Simulation summary

PET-OMat-S (machine-learned potential) run on ordered WTe1.5S0.5, 2D sheet finished: E_mix (reference: WTe2 and WS2 sheets of the same type) = 9.648 meV/atom